First-principles data

Compound & System & Method & Remark & Result \\
\hline
clean GaN(10-10) surface & ordered monolayer of the sulfonic acid C4H10O3S (R-SO3H → RSO3* + H*, R = butyl, H* on a surface anion), molecular coverage 2.43 nm⁻², 2 per periodic cell & optB88-vdW on rev-vdW-DF2 geometries & not checked against measurements & reaction energy per molecule (from the uncoated surface and the gas, negative if favourable) -4.29 eV \\
clean NiAl(110) surface & ordered monolayer of the carboxylic acid C12H25NO2 (R-COOH → RCOO* + ½ H2, R = 11-aminoundecyl), molecular coverage 3.46 nm⁻², 2 per periodic cell & BEEF-vdW on rev-vdW-DF2 geometries & not checked against measurements & reaction energy per molecule (from the uncoated surface and the gas, negative if favourable) -2.19 eV; work function of the uncoated surface 4.89 eV \\